Crystal & System & Theory & Remark & Reduction of the lattice thermal conductivity at 300 K [%] & Added thermal resistivity at 300 K [m K/kW] \\
\hline
3C-SiC & Mo_C, charge +2, Mo relaxed off the site, no free-carrier scattering, 1e20 defects/cm³ & HSE06 (partly with r2SCAN force constants) + T-matrix and Boltzmann transport & the same calculation in r2SCAN missed its lab check on dopants that give free carriers; the defect's scattering is probably a little low; may not be converged in the phonon mesh; from a small supercell, whose images affect the defect strongly & 71 & 4.5 \\